| Compound | Space group | Case | Method | Remark | Cell volume per atom [Å3/atom] |
|---|---|---|---|---|---|
| Ag$_3$IBr$_2$ | P$\bar{3}$m1 | - | PBE+D4 | - | 25 |
| GeSiO4 | P-6m2 | at 4 GPa | rigid-ion Morse (force field) | - | 18 |
| Pb$_2$AsNbO$_6$ | Pmm2 | - | DFT (PBEsol) | - | 14 |
| K$_2$TaNbO$_6$ | Fm$\bar{3}$m | - | r2SCAN meta-GGA | - | 13 |
| Ru (ruthenium metal) | P6$_3$/mmc | - | MACE-MPA-0 (machine-learned potential) | - | 14 |
| Zr$_4$MgAlC$_2$ | P$\bar{6}$m2 | - | PET-OMat-S (machine-learned potential) | - | 18 |
| Ga$_2$AlAs$_3$ | C222$_1$ | - | PBE+D3(BJ) | - | 23 |
| AlB3N4 | Imm2 | - | GFN1-xTB (tight binding) | doubtful: it relaxed to a cell whose proportions differ from the given one's by over 8% | 12 |